Calculated properties

[HSE06 hybrid DFT] Y5BSe4 (I4/m), In dopant on an Y site (next to 2 B and 4 Se), 1 in every 15 substituted: substitutional energy = 3.8 eV
[HSE06 hybrid DFT] Rb2MgCdF6 (P4/mmm), Zn dopant on a Cd site, 1 in every 4 substituted: computed maximum gap around the Fermi energy = 6.817 eV, computed highest occupied to lowest unoccupied eigenvalue gap = 6.817 eV
[DFT-LDA] silicon monotelluride (C2), nanosheet, 1 layer thick: CBM depth below vacuum = 3.7 eV
[HSE06 hybrid DFT] Sc4Ge2O (I4/mmm), (100) surface, 6.2 Å film: computed bandgap = 0.0 eV
[LAK] scandium oxyiodide (C2/m), nanosheet, 1 layer thick: CBM depth below vacuum = 3.5 eV
[HSE06 hybrid DFT] Ni2AgAl3 (P3m1), neutral Al-site vacancy (site 2 of 3), 24-atom supercell: density of electronic states g(E) within roughly 0.4 eV on either side of the Fermi level = 0.352 states/eV per atom
[DFT (PBEsol)] ordered TaW4.5Mo0.5, thin film exposing the (10-10) face, approx. thickness: 8 Å, orientation: {211} (parent cubic basis): density of electronic states g(E) within roughly 0.2 eV on either side of the Fermi level = 0.806 states/eV per atom
[vdW-DF3-opt1] HfPd2Cu (I4/mmm): density of electronic states g(E) within roughly 0.2 eV on either side of the Fermi level = 0.372 states/eV per atom, mean Fermi speed = 5.444 10⁵ m/s
[r2SCAN meta-GGA] CdAl4Sb4S (R3m): lattice parameter a = 4.345 Å, unit-cell parameter c = 52.73 Å
[PET-OMat-S (machine-learned potential)] TaMnPt2 (I4/mmm): lowest q = 0 optical phonon frequency ν_opt (minus sign if imaginary) = 102.1 cm-1
[MACE-MPA-0 (machine-learned potential)] SrPbAl2O6 (Fm-3m): atomic volume = 11 Å³/atom
[BEEF-vdW] Ag3Zn3Al (P63/m), (0001) surface, 11.1 Å film (remark: doubtful): density of electronic states g(E) within roughly 0.2 eV on either side of the Fermi level = 0.252 states/eV per atom